Calculated properties

According to r2SCAN, Mg4As3P5 (space group P1) has a transverse wave speed c_T in a polycrystalline solid of 2.911 km s⁻¹ and an elastic Debye temperature θ_D of 334.4 K.
According to MACE-MPA-0 (machine-learned potential), Zn8Au3CdCa4 (space group Cm, monoclinic) has a transverse wave speed c_T in a polycrystalline solid of 1.817 km s⁻¹ and an elastic Debye temperature θ_D of 221.4 K.